With r2SCAN+rVV10, we obtain for Tl3TaSeS3 (No. 160) an electron effective mass m* of 1.00 m_0.
Calculations on PbNi3(P2O7)2 (P21/c) with r2SCAN+U yield an electron effective mass m* of 40.00 m_0.
Calculations on BaLaAgTeS2 (No. 63) with r2SCAN+rVV10 yield an electron effective mass m* of 0.89 m_0.
Calculations on AgHgAlF6 (No. 163) with DFT (r2SCAN) yield an electron effective mass m* of 0.59 m_0.
Calculations on NaBePO4 (No. 82) with DFT (r2SCAN) yield an electron effective mass m* of 0.55 m_0.
Calculations on C7H16N2O9 (P21212) with r2SCAN+rVV10 yield an electron effective mass m* of 7.70 m_0.
Calculations on C2H4CuN8O2 (No. 2) with r2SCAN+rVV10 yield an electron effective mass m* of 5.40 m_0.
With r2SCAN+rVV10, we obtain for Na3LaSc2Se6 (No. 12) an electron effective mass m* of 0.75 m_0.
Calculations on Li2PrNpO2Se2 (P4mm) with DFT (r2SCAN) yield an electron effective mass m* of 0.49 m_0.
Calculations on Fr2NaScF6 (No. 225) with DFT (r2SCAN) yield an electron effective mass m* of 24.00 m_0.
Calculations on Mg(SH)I (No. 186) with r2SCAN+rVV10 yield an electron effective mass m* of 0.49 m_0.
With r2SCAN+rVV10, we obtain for PbAl2I2Br6 (No. 12) an electron effective mass m* of 1.00 m_0.
With r2SCAN+rVV10, we obtain for Ba2S3 (Cm) an electron effective mass m* of 0.68 m_0.
Calculations on Rb2BeBr4 (No. 11) with r2SCAN+rVV10 yield an electron effective mass m* of 0.36 m_0.
With r2SCAN+rVV10, we obtain for CsAg2PSe4 (No. 23) an electron effective mass m* of 0.84 m_0.
Calculations on CaYAsSe (No. 160) with r2SCAN+rVV10 yield an electron effective mass m* of 0.32 m_0.
With r2SCAN+rVV10, we obtain for Ba2ScCl7 (P21) an electron effective mass m* of 4.30 m_0.
With DFT (r2SCAN), we obtain for LaFeN3 (C2/m) an electron effective mass m* of 2.80 m_0.
With r2SCAN+rVV10, we obtain for C5H6AgNO3 (P21/c) an electron effective mass m* of 3.70 m_0.
Calculations on CoZr6Br15 (Im-3m) with r2SCAN+rVV10 yield an electron effective mass m* of 1.40 m_0.
Calculations on LaY2N3 (No. 12) with DFT (r2SCAN) yield an electron effective mass m* of 0.25 m_0.
Calculations on AgHg2AlSe4 (No. 121) with r2SCAN+rVV10 yield an electron effective mass m* of 0.07 m_0.
Calculations on Ba2BiV3O11 (No. 14) with DFT (r2SCAN) yield an electron effective mass m* of 5.50 m_0.
With DFT (r2SCAN), we obtain for SnGeSi2 (No. 122) an electron effective mass m* of 0.28 m_0.
With DFT (r2SCAN), we obtain for K2CrTe3O12 (C2/m) an electron effective mass m* of 1.70 m_0.
With DFT (r2SCAN), we obtain for RbMgH2F (P4/mmm) an electron effective mass m* of 0.43 m_0.
With r2SCAN+rVV10, we obtain for C14H13NOS (No. 4) an electron effective mass m* of 7.40 m_0.
With r2SCAN+rVV10, we obtain for C12H10BiBr3N2 (No. 2) an electron effective mass m* of 4.70 m_0.
With DFT (r2SCAN), we obtain for Ra2Cu2US5 (No. 12) an electron effective mass m* of 8.30 m_0.
Calculations on C8H13ClN4O3 (No. 5) with r2SCAN+rVV10 yield an electron effective mass m* of 21.00 m_0.
Calculations on Ga3O3N (Pm) with DFT (r2SCAN) yield an electron effective mass m* of 0.27 m_0.
Calculations on AgPO2F2 (No. 15) with DFT (r2SCAN) yield an electron effective mass m* of 0.98 m_0.